Simulation summary

the gas-phase metathesis of MoBr4 with SiH3N(CH3)2 to form Mo(N(CH3)2)Br3 and SiH3Br was studied in ωB97X-D3(BJ), where its Mo-Br distance (reacting bond in the first reactant) equals 2.36 Å, its Mo-Br Mayer bond order (reacting bond in the first reactant) equals 1.17, its Hirshfeld charge on the Mo in the first reactant equals 0.49 e, its Si-N distance (reacting bond in the second reactant) equals 1.72 Å, its Si-N Mayer bond order (reacting bond in the second reactant) equals 1.11 and its Hirshfeld charge on the Si in the second reactant equals 0.34 e.

the TS of the ligand exchange MoO2Br2(g) + SiCl(CH3)3(g) → MoO2BrCl(g) + SiBr(CH3)3(g) (reaction path with 2S+1 = 1) was studied in ωB97X-D3(BJ), where its Mo-Br distance (breaking bond) equals 2.57 Å, its Mo-Br Mayer bond order (breaking bond) equals 0.69, its Si-Cl distance (breaking bond) equals 2.49 Å, its Si-Cl Mayer bond order (breaking bond) equals 0.48, its Mo-Cl distance (forming bond) equals 2.48 Å and its Mo-Cl Mayer bond order (forming bond) equals 0.62.